We ran HSE06 on the (110) facet of cubic intermetallic HfNbMn2 [Fm-3m, cubic] (t_film = 8.7 Å) and found that its net moment is 0.90 μB per atom.